DFT results

| crystal | case | theory | remark | interaction potential at an internuclear distance of 1.3 Å [eV] | interaction potential at an internuclear distance of 1.4 Å [eV] | interaction potential at an internuclear distance of 1.5 Å [eV] | interaction potential at an internuclear distance of 1.6 Å [eV] | interaction potential at an internuclear distance of 1.8 Å [eV] | interaction potential at an internuclear distance of 2 Å [eV] |
|---|---|---|---|---|---|---|---|---|---|
| free pair of neutral germanium and strontium atoms | state: lowest found, energy reference: free atoms | scalar-relativistic PBE0 | not checked against measurements | 44.74 | 30.18 | 20.42 | 13.85 | 6.359 | 2.861 |